Pb3SSe2 in C2/c was studied in PBEsol, where its Debye temperature ΘD from the average sound velocity equals 212.7 K.

Within r2SCAN, Y₈Ge₃SbTe₄ in No. 166 is found to have a mean density of states in a window of roughly ±0.4 eV centred on EF of 0.203 states/eV per atom.

Within HSE06, a Hg₂SeTe(110) slab in No. 122 (9.0 Å thick) is found to have an ionisation energy of 5.57 eV.

a GaSc₄GeC₂(112̄0) slab in No. 187 (6.5 Å thick) was studied in PBEsol, where its workfunction equals 2.50 eV.

A Co-for-Nb substitution (CoNb) in Au₂Nb in No. 191 (substitution level 1/9) was studied in HSE12s (remark: doubtful), where its total spin moment ms of the cell equals 2.403 μB.

an AlGaIn₂Te₄(100) slab in No. 121 (8.3 Å thick) was studied in HISS, where its electron affinity equals 4.87 eV.

Within rVV10, a sheet of WMo2ReSe8 in Pm (2 layers) is found to have a mean density of states in a window of roughly ±0.2 eV centred on EF of 0.586 states/eV per atom.

Within HISS, a Sn-for-Si substitution (SnSi) in Co₃ZrSi₂ in No. 191 (substitution level 1/12) is found to have a mean density of states in a window of roughly ±0.4 eV centred on EF of 0.266 states/eV per atom.

Within SevenNet-l3i5 (machine-learned potential), La9Ga4 in I4/m is found to have an atomic volume of 31.1 Å³/atom.

Within r2SCAN, an Au₂Pd₃Pt(110) slab in No. 123 (11.9 Å thick) is found to have a mean nearest-neighbour distance of 2.763 Å, a slab thickness between the outermost nuclei of 10.07 Å and a shortest interatomic distance of 2.687 Å.

Within SOGGA11, a neutral vacant Pt site (VPt) (site 3 of 7) in In₅Pt₁₁ in No. 10 (32-site supercell) is found to have a mean density of states in a window of roughly ±0.4 eV centred on EF of 0.418 states/eV per atom.

Within r2SCAN, C substituting for B in Mn2B in I4/mcm (1 in 8) is found to have a substitutional energy of 1.67 eV.

Within PBEsol, CoPdAg₂F₆ in No. 2 is found to have a magnetization M of 0.30 μB/atom.

a Cu₃Co(112̄0) slab in No. 187 (6.2 Å thick) was studied in PBEsol, where its workfunction equals 4.58 eV.

a NaCl-type plutonium arsenide(110) slab (12.2 Å thick) was studied in r²SCAN+SOC, where its mean density of states in a window of roughly ±0.2 eV centred on EF equals 1.160 states/eV per atom, its largest local spin magnetic moment μ_spin equals 5.059 μB and its maximum absolute site-resolved orbital moment m_orb equals 1.637 μB.

Within r2SCAN, a neutral S-on-Mg antisite (SMg) in Mg₂BaS₃ in No. 71 (30-atom cell, chemical potentials of the pure elements) is found to have a defect formation enthalpy ΔHf of 4.77 eV.

Within r2SCAN, a La₂Mg₃Ba(101) slab in No. 123 (11.4 Å thick) is found to have a mean nearest-neighbour distance of 3.397 Å, a slab thickness between the outermost nuclei of 10.00 Å and a shortest interatomic distance of 3.194 Å.

Within PBEsol, a neutral vacant C site (VC) (site 3 of 5) in NbTaC₂ in No. 2 (32-atom cell, chemical potentials of the pure elements) is found to have a defect formation enthalpy ΔHf of 0.56 eV.

Within PBEsol, a Cu₅Ta(110) slab in No. 123 (5.7 Å thick) (remark: doubtful) is found to have a mean density of states in a window of roughly ±0.2 eV centred on EF of 0.502 states/eV per atom.

Within WC, a PdScY(001) slab in No. 62 (8.3 Å thick) is found to have a mean density of states in a window of roughly ±0.2 eV centred on EF of 1.258 states/eV per atom.

Within vdW-DF3-opt1, a Bi₂GaIn₈(010) slab in No. 71 (8.0 Å thick) is found to have a workfunction of 4.11 eV.

Within HSE06, CaMgMo2O8 in P422 is found to have a conduction-band effective mass of 1.76 mₑ.

Within PBEsol, Ga₆Zr₉HfO₂ in No. 38 (near configuration) is found to have a mean density of states in a window of roughly ±0.4 eV centred on EF of 0.610 states/eV per atom and an energy of the pair relative to the two isolated defects of -0.002 eV.

Within LDA+U, a two-dimensional structure of Bi₂NiF₈ in No. 12 (2 ML) (remark: not the ground state) is found to have a magnetization M of 0.18 μB/atom.

Within HSE12s, the (100) surface of RbKSc2As2O in I4mm (10.8 Å film) is found to have a theoretical energy band gap of 0.00 eV.

Within vdW-DF2, a neutral vacant Au site (VAu) (site 5 of 5) in InAu₁₂Mg₃ in No. 123 (32-site supercell) is found to have a mean density of states in a window of roughly ±0.4 eV centred on EF of 0.302 states/eV per atom.

Within rMS-RPBEl, a neutral vacant Al site (VAl) (next to 6 Al, 2 Nb and 4 Ti) in Al₁₀Nb₃Ti₃ in No. 65 (32-atom cell, chemical potentials of the pure elements) (remark: doubtful: it includes the strain energy of another functional's geometry) is found to have a defect formation enthalpy ΔHf of 2.58 eV.

The (111) surface of C in Fd-3m (10.3 Å film, hydrogen-capped) was studied in PBEsol, where its electron affinity equals 0.77 eV.

A two-dimensional structure of GST124 in No. 160 (1 ML) was studied in r²SCAN+rVV10 (remark: doubtful), where its ionisation energy equals 5.22 eV.

Within HISS, a neutral vacant Ga site (VGa) (site 1 of 4) in Ga₄InP₂Sb₃ in No. 160 (30-site supercell) is found to have a mean density of states in a window of roughly ±0.4 eV centred on EF of 0.209 states/eV per atom.

P substituting for C in HfNb2CN2 in I4mm (1 in 5) was studied in r²SCAN+SOC, where its mean density of states in a window of roughly ±0.4 eV centred on EF equals 0.270 states/eV per atom.

Within r2SCAN, an Al-for-Pt substitution (AlPt) (site 1 of 3) in Ag₃Pt₅ in No. 8 (substitution level 1/20) is found to have a mean density of states in a window of roughly ±0.4 eV centred on EF of 0.643 states/eV per atom.